When an In atom (with a share of the trapped electrons; neighbours O at 2.11, 2.16, 2.37 and 2.44 Å; nearest metal Zn at 2.63 Å; 4.04 Å from the defect) at an O vacancy holding one H (charge -1; as H on metal; the missing O was bonded to 1 In and 3 Zn; nearest metals Zn at 1.7 Å, In at 2.0 Å, Zn at 2.3 Å, Zn at 3.1 Å and Zn at 3.2 Å) in amorphous InGaZnO4 of low density (4.75 g/cm³) is calculated with LAK on r2SCAN geometries (remark: such values missed their lab check, which had only other elements; a learned potential made the glass; it may ionize in a larger cell; metals trap two of the electrons, and in HSE06 such forms are almost never as stable as charge +1), the ¹¹⁵In NMR quadrupolar coupling parameter C_Q is -350 MHz and the EFG asymmetry parameter η is 0.49.

We ran LAK on r2SCAN geometries on an In atom (bonded to 6 O at 2.13 to 2.24 Å) in a-InGaZnO (In:Ga:Zn = 2:2:1) (defect-free, quenched sample 3) (remark: such values missed their lab check, which had only other elements; a learned potential made the glass; the sign means little, as η is near 1) and found that its ¹¹⁵In NMR quadrupolar coupling parameter C_Q is 127 MHz.

When an In atom (bonded to 4 O; 3.10 Å from the defect) at an O vacancy (charge +2; the missing O was bonded to 3 In and 1 Ga; nearest metals In at 2.2 Å, Ga at 2.2 Å, In at 2.4 Å, In at 2.7 Å and Zn at 3.0 Å) in a-InGaZnO (In:Ga:Zn = 4:1:1) is calculated with LAK on r2SCAN geometries (remark: such values missed their lab check, which had only other elements; a learned potential made the glass; includes a lasting rearrangement of the glass), the ¹¹⁵In NMR quadrupolar coupling parameter C_Q is -64 MHz.

When an In atom (bonded to 5 O at 2.05 to 2.23 Å) in a-InGaZnO (In:Ga:Zn = 10:1:1) (defect-free, quenched sample 2) is calculated with HSE06 on r2SCAN geometries (remark: such values missed their lab check, which had only other elements; a learned potential made the glass), the ¹¹⁵In NMR quadrupolar coupling parameter C_Q is 278 MHz.

When an In atom (bonded to 5 O; 3.88 Å from the defect) at an O vacancy (charge +2; the missing O was bonded to 4 In; nearest metals In at 2.1 Å, In at 2.2 Å, In at 2.9 Å, In at 3.0 Å and In at 3.9 Å) in am-In2O3 is calculated with HSE06 on r2SCAN geometries (remark: such values missed their lab check, which had only other elements; a learned potential made the glass), the ¹¹⁵In NMR quadrupolar coupling parameter C_Q is -269 MHz.

When an In atom (with a share of the trapped electrons; neighbours O at 2.05, 2.19, 2.28 and 2.57 Å; nearest metal Ga at 2.56 Å; 3.24 Å from the defect) at interstitial H (charge -1; as a hydroxyl; nearest metals In at 2.7 Å, In at 2.7 Å, In at 2.7 Å, Ga at 2.8 Å and In at 3.2 Å) in amorphous In-Ga mixed oxide with a molar In-to-Ga ratio of 3:1 is calculated with DFT-r2SCAN (remark: such values missed their lab check, which had only other elements; a learned potential made the glass; metals trap two of the electrons, and in HSE06 such forms are almost never as stable as charge +1; includes a lasting rearrangement of the glass), the ¹¹⁵In NMR quadrupolar coupling parameter C_Q is -518 MHz and the EFG asymmetry parameter η is 0.22.

When an In atom (bonded to 5 O at 2.02 to 2.31 Å) in a-InGaZnO (In:Ga:Zn = 3:1:2) (defect-free, quenched sample 3) is calculated with DFT-r2SCAN (remark: such values missed their lab check, which had only other elements; a learned potential made the glass), the ¹¹⁵In NMR quadrupolar coupling parameter C_Q is -130 MHz and the EFG asymmetry parameter η is 0.76.

When an In atom (bonded to 5 O at 2.07 to 2.20 Å) in a-InGaZnO (In:Ga:Zn = 3:1:1) (defect-free, quenched sample 2) is calculated with DFT-r2SCAN (remark: such values missed their lab check, which had only other elements; a learned potential made the glass), the ¹¹⁵In NMR quadrupolar coupling parameter C_Q is 254 MHz and the EFG asymmetry parameter η is 0.51.

When an In atom (with a share of the trapped electrons; neighbours O at 2.12, 2.13, 2.14 and 2.19 Å; nearest metal In at 3.02 Å; 1.69 Å from the defect) at an O vacancy (charge 0; the missing O was bonded to 4 In; nearest metals In at 1.7 Å, In at 1.9 Å, In at 2.1 Å, In at 2.6 Å and Zn at 3.2 Å) in a-InGaZnO (In:Ga:Zn = 5:1:3) is calculated with LAK on r2SCAN geometries (remark: such values missed their lab check, which had only other elements; a learned potential made the glass; it may ionize in a larger cell), the ¹¹⁵In NMR quadrupolar coupling parameter C_Q is 125 MHz and the EFG asymmetry parameter η is 0.27.

We ran LAK on r2SCAN geometries on an In atom (bonded to 5 O; 3.93 Å from the defect) at an O vacancy (charge 0; the missing O was bonded to 1 In, 1 Ga and 1 Zn; nearest metals Ga at 1.5 Å, In at 1.9 Å, Zn at 2.5 Å, Ga at 3.4 Å and Zn at 3.5 Å) in a-InGaZnO (In:Ga:Zn = 2:1:1) (remark: such values missed their lab check, which had only other elements; a learned potential made the glass) and found that its ¹¹⁵In NMR quadrupolar coupling parameter C_Q is -337 MHz.

We ran LAK on r2SCAN geometries on an In atom (bonded to 5 O; 3.62 Å from the defect) at interstitial H (charge -1; as a hydroxyl; nearest metals Zn at 2.3 Å, In at 2.6 Å, Ga at 2.7 Å, In at 2.8 Å and Ga at 2.8 Å) in a-InGaZnO (In:Ga:Zn = 1:1:4) (remark: such values missed their lab check, which had only other elements; a learned potential made the glass; it may ionize in a larger cell; metals trap two of the electrons, and in HSE06 such forms are almost never as stable as charge +1) and found that its ¹¹⁵In NMR quadrupolar coupling parameter C_Q is 226 MHz.

We ran HSE06 on r2SCAN geometries on an In atom (bonded to 5 O; to 6 O without the defect; 2.30 Å from the defect) at an O vacancy (charge +2; the missing O was bonded to 1 In and 4 Zn; nearest metals Zn at 2.0 Å, Zn at 2.0 Å, In at 2.3 Å, Zn at 2.8 Å and Zn at 2.9 Å) in amorphous In-Zn oxide (In:Zn = 1:3) (remark: such values missed their lab check, which had only other elements; a learned potential made the glass) and found that its ¹¹⁵In NMR quadrupolar coupling parameter C_Q is 158 MHz.